LaCu4Zn in #216; r²SCAN; electrons per atom (filled shells, La 5d): 3.0; band centre from the Fermi level (filled shells, La 5d): -2.86 eV; electrons per atom (filled shells, La 4f): 0.2; band centre from the Fermi level (filled shells, La 4f): -2.02 eV; electrons per atom (filled shells, Cu 3d): 9.7; band centre from the Fermi level (filled shells, Cu 3d): -3.14 eV
HfMoSn4 in #140; r²SCAN; electrons per atom (filled shells, Sn 5p): 2.6; band centre from the Fermi level (filled shells, Sn 5p): -3.08 eV
NiPu2O8 in #12; r2SCAN+U; electrons per atom (filled shells, Ni 3d): 8.1; band centre from the valence band top (filled shells, Ni 3d): -2.73 eV; electrons per atom (filled shells, Pu 6d): 1.5; band centre from the valence band top (filled shells, Pu 6d): -3.58 eV; electrons per atom (filled shells, Pu 5f): 4.8; band centre from the valence band top (filled shells, Pu 5f): -1.75 eV
Fr4H2S in #122; r2SCAN+rVV10; electrons per atom (filled shells, H 1s): 1.6; band centre from the valence band top (filled shells, H 1s): -0.81 eV; electrons per atom (filled shells, S 3p): 5.4; band centre from the valence band top (filled shells, S 3p): -0.39 eV